Simulation summary

HSE06 ΔSCF on r²SCAN+rVV10 geometries predicts that an N atom (bonded to 2 C and Ga; accepting an H bond from O) of intact adsorbed Ga(NMe2)3 on amorphous InGaZnO4 bearing 6.9 OH groups per square nanometer (0.86 nm⁻² coverage) (remark: not checked against measurements; one small patch, and a learned potential made the glass; the surface is metastable, as it has a lower form; a bond of the surface opens) has a core-level N 1s binding-energy shift (relative to N bonded to 2 C and Ga in gaseous Ga(NMe2)3) of -0.15 eV.

r²SCAN+rVV10 predicts that an iron interstitial defect in cubic Al4Sb3As (space group No. 215) (ordered alloy) has a Q_Bader(Fe), q = +1 of 0.32 e and a Q_Bader(Fe), q = 0 of 0.02 e.

LAK with a full core hole on r²SCAN geometries predicts that an O atom (neighbours Ga at 1.80 Å (which has 4 O), Ga at 1.84 Å (4 O), Ga at 2.10 Å (5 O); 2.5 Å from the defect) at an O vacancy (charge 0; the missing O was bonded to 4 Ga; nearest metals Ga at 1.2 Å, Ga at 1.7 Å, Ga at 2.2 Å, Ga at 2.5 Å and Ga at 3.5 Å) in amorphous-phase Ga2O3 (convolved with a 1 eV broadening function, energies calibrated on the observed peak of ZnO) (remark: not checked against measurements; a learned potential made the glass) has a peak absorption cross section at the oxygen K edge (1st peak out of 5) of 1.31 Mb, an O K-edge XANES peak height (absolute cross section, 2nd of 5 peaks) of 0.72 Mb, an O K-edge XANES peak cross-section (peak 3 of 5) of 0.70 Mb, an oxygen K-edge X-ray absorption cross section at peak 4 of 5 of 0.49 Mb and an oxygen K-edge X-ray absorption cross section at peak 5 of 5 of 0.42 Mb.

r²SCAN+rVV10 on rescaled rev-vdW-DF2 geometries predicts that near-surface N diffusion into the Si-terminated NbSi2(10-12) slab (N coverage 9.8 nm⁻² (10 per cell), least strongly bound atom, lowest-energy subsurface site at depth ≤ 2.15 Å → lowest-energy site at depth 2.15–4.3 Å, others stay on the surface) (remark: not checked against measurements; the layer reconstructs the surface, and other reconstructions may be lower) has an overall activation energy (no ZPE) of 2.01 eV.

HSE06 band edges on the r²SCAN+rVV10 line-up gives a shorted capacitor of tetragonal (P4mm) PbTiO3 (001) between Ni-ended NiAl(001) electrodes (16 cation planes thick, ending in TiO2 below and PbO above, CsCl-type NiAl strained to fit the film, abrupt single-domain model, polarized away from the top interface) (remark: this method missed its lab check; carriers spilled into the film in r2SCAN+rVV10, so barriers and fields reflect a pinned band edge, not the interface) an electron SBH at the interface on the tail side of the polarization vector of 1.37 eV, an electron barrier Φe at the interface with positive bound polarization charge of 0.02 eV, a hole Schottky barrier height with polarization pointing away from the interface of 1.48 eV and an EF − EV at the interface that the polarisation points towards of 2.84 eV.

r²SCAN+rVV10//rev-vdW-DF2 gives the reaction Cu(acac)2(g) + 6 Al(CH3)2Cl(g) → CuAl(s) + 2 Al(acac)(CH3)2(g) + 3 Al(CH3)Cl2(g) + 5 CH3(g) (acac: acetylacetonate) (remark: this method missed its lab check, putting depositions too far uphill) a reaction energy from total electronic energies of 2.93 eV, a Gibbs reaction energy at 200 °C, all gases at 1 bar each of 0.97 eV, a Gibbs reaction energy at 300 °C, all gases at 1 bar each of 0.65 eV and a Gibbs reaction energy at 400 °C, all gases at 1 bar each of 0.33 eV.

HSE06 gives interstitial H in non-crystalline In-Nb oxide of metal ratio In:Nb = 5:1 (remark: a learned potential made the glass; not checked against measurements; in r2SCAN it would probably ionise first at some sites) a standard deviation of the minimum single-jump activation energy across sites (H hopping among metals, charge -1) of 0.38 eV.

RPBE on rescaled rev-vdW-DF2 geometries gives the Ag_Ti defect 3.8 Å beneath the Si/Ti-terminated (0001) surface of Ti5Si3 (remark: the same calculation in rev-vdW-DF2 missed its lab check on pure metals) a substitutional formation energy E_form (Ag supplied by solid silver, Ti removed to solid titanium) of 2.17 eV.

r2SCAN gives a Ga atom (bonded to 5 O; 3.77 Å from the defect) at an O vacancy with one H 3.7 Å away (charge -1; as H on metal; the missing O was bonded to 4 In; the metals nearest to the vacant site are Ga at 1.7 Å, In at 1.7 Å, In at 1.8 Å, In at 3.2 Å and Zn at 3.6 Å) in a-In–Ga–Zn–O with cation ratio In:Ga:Zn = 4:1:1 (remark: not checked against measurements; a learned potential made the glass; it may ionize in a larger cell; metals trap two of the electrons, and in HSE06 such forms are almost never as stable as charge +1; without the cell's charged background, about 0.2 eV higher per unit of positive charge; with the core hole its sign may differ) an initial-state contribution to the Ga 1s binding energy shift from the average over Ga atoms in the defect-free film of -0.02 eV and an initial-state Ga 1s core-level binding energy shift relative to the same atom in the defect-free structure of 0.07 eV.

RPBE predicts that Si at the coincidence interface of Rh(111) with TiN(001) (one solute atom per 1.00 nm², matched at 16:11 surface cells, rotated by 4.3°, TiN strained by 2.4% and -0.8%) (remark: not checked against measurements; an idealized interface, with no sites tried inside the TiN) has an E_seg,min (from a bulk Rh substitutional site, negative if bound) of -0.26 eV.

RPBE//rev-vdW-DF2 gives TaI on Al3Ta(110) with Al termination and an C precoverage of 9.3 per nm² (in-plane cell area 1.4 nm²) (remark: the same calculation in rev-vdW-DF2 missed its lab check on clean surfaces; the surface itself rearranges; the layer rearranges into a lower form than its reference; the layer has a lower arrangement that the search missed; the search may have missed a lower arrangement of the layer; may include a further rebuilding of the surface) a formation energy (reference species: Ta(s), HI(g), H2(g)) of -2.03 eV and a change in adsorption energy relative to the clean surface (positive = weaker binding) of -1.97 eV.

RPBE + harmonic transition-state theory on rescaled rev-vdW-DF2 geometries and vibrations predicts that outward diffusive transport of hydrogen at the stepped (10-15)-oriented Ru surface (at 9.9 H nm⁻² (10 in the cell), for the most weakly bound atom with the others left on the surface: lowest-energy site down to 2.15 Å → lowest-energy surface site, tunneling ignored) (remark: not checked against measurements) has a base-10 logarithm of the rate constant in s⁻¹ at 200 °C of 8.8, a base-10 logarithm of the rate constant in s⁻¹ at 300 °C of 9.6 and a base-10 logarithm of the rate constant in s⁻¹ at 400 °C of 10.1.

RPBE//rev-vdW-DF2 predicts that the reaction W((CH3)3CN)2(N(CH3)2)2(g) + 9 H2(g) → W(s) + 2 N2(g) + 12 CH4(g) (remark: this method missed its lab check, putting depositions too far uphill) has a reaction energy from total electronic energies of -9.39 eV, a Gibbs reaction energy at 200 °C, all gases at 1 bar each of -11.94 eV, a Gibbs reaction energy at 300 °C, all gases at 1 bar each of -12.62 eV and a Gibbs reaction energy at 400 °C, all gases at 1 bar each of -13.26 eV.

r2SCAN gives Fe on Ga's site next to interstitial Li in wurtzite GaN (space group P63mc) (charge 0, Cs symmetry, local vibrational mode: the 2nd highest of 6, mostly of atoms other than the defect's Li) (remark: may lie within the host's longitudinal optical band) a fraction of the mode's kinetic energy on an N atom 1.88 Å from the defect's Li (larger fraction of 2 such atoms) of 0.30, a KE(N)/KE(mode) for N at 1.88 Å from defect Li (lower ratio of 2 such atoms) of 0.30 and a proportion of the vibrational mode's kinetic energy localised on the lithium of the defect of 0.07.

rev-vdW-DF2//r²SCAN+rVV10 gives the reaction O-SiH2(NMe2)* + O3 → O-SiH(NMe2)(OOOH)* (oxidant's insertion; following O-H* + SiH2(NMe2)2 → O-SiH2(NMe2)* + HNMe2; the grafted Si is bonded to one O of the surface) on α-cristobalite SiO2(101) with 4.9 single silanols per nm² (1.63 nm² cell) (remark: not checked against measurements) an adsorption energy of the reactant before it reacts (negative values mean binding) of -0.55 eV and a reaction energy from separated reactants to product of -3.34 eV.

r²SCAN+rVV10//rev-vdW-DF2 gives the dissociation of adsorbed CH3F into adsorbed CH3 and F on Ir(100) (remark: not checked against measurements) an energy change of the surface reaction, each species adsorbed on its own of -1.06 eV.